## [MoO2(H2PO4)2(OH)(H2O)]− in water, distorted octahedral, singlet, ligand bound by 2 phosphoryl O, protonated at phosphoryl O ×4; ligand, in any protonation state: phosphate
B3LYP-D4/C-PCM with no outer waters results
shortest bond length from Mo to the ligand's phosphoryl O: 2.010 Å
longest bond length from Mo to the ligand's phosphoryl O: 2.215 Å
Mo–oxo bond length: 1.702 Å
Mo–OH distance: 1.921 Å
Mo–O(water) bond distance: 2.402 Å